KCr₅Se₈ in No. 12
functional: r²SCAN
effective mass m_n* for electrons 21° away from [101]: 0.90 m_e
electron effective mass along b: 1.9 m_e
effective mass m_n* for electrons 18° away from [101̄]: 7.3 m_e

Ag₂Ni₃(HPO₄)(PO₄)₂ in No. 46
functional: r2SCAN+U
electron effective mass along c: 0.52 m_e
electron effective mass along b: 0.52 m_e
electron mass parallel to the a-axis: 0.60 m_e